According to DFT (r2SCAN), Rh5ZnGa6 (space group Immm, No. 71) has a theoretical bandgap of 0.0 eV.
According to hybrid DFT (HSE06), K2ScNpS4 (space group P2/m, No. 10) has a theoretical bandgap of 1.2 eV.